First-principles data

a-GeS₂, reaction S-S + HBr → S-Br + H-S of one molecule with one S-S bond, at one 2.05 Å bond picked for a low transition state, with the attacked S bonded to 1 S and 1 Ge, and the leaving S to 1 S and 1 Ge at an angle of 101° to the bond, at the transition state by r²SCAN+rVV10 (remark: a learned potential made the glass; other bonds change too; the highest of 2 saddles) -> imaginary frequency (rest of the glass fixed) 799 cm-1, attacked sulfur to leaving sulfur distance 2.80 Å, S–Br distance (attacked atom to the molecule's Br) 2.29 Å, Br(molecule)–H(transferred) distance 3.25 Å, interatomic distance between the departing S and the migrating H 1.91 Å